Calculated properties

crystal & space group & case & method & theoretical energy band gap [eV] \\
\hline
NbAu4 & R-3m & (0001) surface, 11.9 Å film & BEEF-vdW & 0.0 \\